Simulation summary

We ran HSE06+D3(BJ) on a sheet of NbMoS3Se in Cm (2-layer slab) (remark: doubtful: this k-mesh is coarse for a metal) and found that its work function is 5.99 eV. When Hf2TaSe6 in R-3 is calculated with revTPSS (remark: doubtful: it includes the strain energy of another functional's geometry), the formation energy is -1.16 eV/atom. We ran HSE12s on CoCu8 in I4/mmm and found that its theoretical band gap is 0.00 eV. When TaWNb2Si4P4 in I4mm is calculated with rVV10 (remark: doubtful: it includes the strain energy of another functional's geometry), the energy of mixing from TaNbSi2P2 and WNbSi2P2 in the P4mm structure is -5.367 meV/atom. We ran HSE06 on Hg substituting for Ag in AgMnBr3 in C2/m (25% Hg) and found that its theoretical widest gap near the Fermi level is 1.255 eV, its theoretical gap between filled and empty levels is 0.783 eV, its net spin moment of the cell is 19 μB and its largest spin moment on one atom is 4.557 μB. We ran HSE06 on BiAlTe3 (010) in P21/m (4.1 Å thick) and found that its theoretical smallest direct gap is 2.471 eV. When Fe5Co3Pt8 in Pm is calculated with HSEsol, the density of states within about 0.4 eV of the Fermi level is 0.298 states/eV per atom, the spin polarisation near the Fermi level is -26.64 % and the largest spin moment on one atom is 3.565 μB. We ran r2SCAN+SOC on Sc5CSe4 in I4/m and found that its density of states within about 0.4 eV of the Fermi level is 0.466 states/eV per atom. When Au substituting for Ag (site 6 of 6) in Ag2Cu in P3m1 (1 in 24) is calculated with PBEsol, the substitution energy is -0.25 eV. When ZnCd3Ga2N2O4 in P1 is calculated with PBEsol, the volume is 13.6 Å³/atom. When Pd5Te in C2/m is calculated with vdW-DF-cx, the density of states within about 0.4 eV of the Fermi level is 0.634 states/eV per atom. When Sb-site Bi in Y4SiSb2 in I-42d (1 out of 8) is calculated with SCAN+rVV10, the density of states within about 0.4 eV of the Fermi level is 0.762 states/eV per atom. When the (100) surface of Cr3Rh4 in I4/mmm (3.9 Å film) is calculated with LDA, the density of states within about 0.2 eV of the Fermi level is 1.574 states/eV per atom. When BaYBi (100) in I4/mmm (9.8 Å thick) is calculated with LDA, the density of states within about 0.2 eV of the Fermi level is 1.205 states/eV per atom. We ran optPBE-vdW on neutral Mn on the Mo site in TaNbMoMn in F-43m (supercell of 32 atoms) and found that its density of states within about 0.4 eV of the Fermi level is 0.705 states/eV per atom. When SrSnS2 (010) in Cm (5.9 Å thick) is calculated with optB86b-vdW, the ionization energy is 4.01 eV.